Computed values

* I-42d AgAlS2(101) on Pm-3m LaAlO3(110): r2SCAN+rVV10 with HSE06 band edges valence band offset of AgAlS₂ with respect to LaAlO₃ 1.86 eV, conduction band offset of AgAlS₂ with respect to LaAlO₃ 0.18 eV
* RbSmSe₂ (101̄4) deposited on SrGa₄O₇ (001): r2SCAN+rVV10 W_sep 0.85 J/m^2, smallest cross-interface atomic separation 2.24 Å, interface dipole -0.83 eV
* interfacial Cd occupying Al or Ga lattice sites in the Al₀.₂₅Ga₀.₇₅N/GaN(0001) heterostructure, 2.85×10¹⁴ per cm²: DFT (r2SCAN) energy at the Ga site in bulk Al₀.₂₅Ga₀.₇₅N relative to the main interface site 0.01 eV
* P213 CoSi(100) on Fm-3m Tl2PtCl6(100): r2SCAN+rVV10 (remark: this method failed a lab check: work of separation) W_sep 0.56 J/m^2
* tantalum arsenide (103) deposited on SiGe (110): r2SCAN+rVV10 smallest cross-interface atomic separation 2.38 Å, interface dipole -0.13 eV
* PbGe0.75Hf0.25O3/NaSb0.75Nb0.25O3 heterojunction, pseudomorphic on PbGe0.75Hf0.25O3(001): a dielectric-dependent hybrid with spin–orbit coupling (remark: this method failed a lab check: barrier for electrons) conduction band offset of NaSb0.75Nb0.25O3 with respect to PbGe0.75Hf0.25O3 -0.250 eV
* MoIr on ZnO(000-1): DFT (r2SCAN) γ_int 1.81 J/m^2
* Ibam V6Si5(010) on I41md NbP(103): r2SCAN+rVV10 W_sep 3.17 J/m^2, smallest cross-interface atomic separation 2.23 Å, work function of V₆Si₅ minus that of NbP -0.58 eV